compound  system  functional  remark  energy relative to the bulk rutile (P42/mnm) phase without strain [meV per cation]  energy of the equally strained crystal that it was cut from relative to the bulk rutile (P42/mnm) phase without strain [meV per cation]
substrate-free ultrathin film of anatase-type TiO2 (parent space group I41/amd, (100) orientation, 8 cation layers)  both in-plane lattice parameters strained by +2%, bare faces  one-shot HSE06 on r²SCAN+rVV10 orbitals and geometries  not checked against measurements; these methods wrongly put other TiO2 phases below rutile  146.9  -65.3